DFT results

Co at the Σ3 (112)[1-10] symmetric tilt grain boundary in fcc Cu, 1.6 solute atoms per nm² by DFT-PBEsol (remark: the same calculation in r2SCAN missed its lab check; the solute's site lies off the boundary plane) => minimum segregation energy over all sites, relative to the most stable bulk Cu site (negative if bound) 0.05 eV